DFT results

At the r2SCAN ΔSCF on r2SCAN+rVV10 geometries level, a surface In atom (bonded to 4 O, and to 2 F of the adsorbate; 1.3 Å below the adsorbate-free surface's top heavy atom) beside reacted MoF6 (turned into F6MoO (with O from the slab, on In and Zn)) on amorphous InGaZnO4 with a surface OH density of 6.9 nm⁻² (coverage 0.86 × 10¹⁴ cm⁻²) (remark: its lab check passed, but had no case like this; one small patch, and a learned potential made the glass; the surface is metastable, as it has a lower form; its calibration, in a metal, may not carry over; other products may be lower) shows a core-level In 3d5/2 binding energy (from the vacuum level of the adsorbate-free surface, calibrated to one measured line) of 449.88 eV.